Computed values

HSE06@PBE run on W2MoS5Se in Cm, free-standing 2D crystal, 2 monolayers (remark: doubtful) finished: EA = 3.90 eV
PBE run on CuGaAsBr in R3m, (11-20) face, 4.1 Å thick film finished: EA = 3.49 eV
PBEsol run on BaTiNi2Sb2 in R3m, (11-20) face, 6.4 Å thick film finished: EA = 3.59 eV
SCAN run on Ga2AlAsSb2 in P3m1, (11-20) face, 4.2 Å thick film finished: EA = 3.73 eV